With HSE06, we obtain for Gd5Pd2O12 (#12) a theoretical single-spin-channel band gap of 3.35 eV.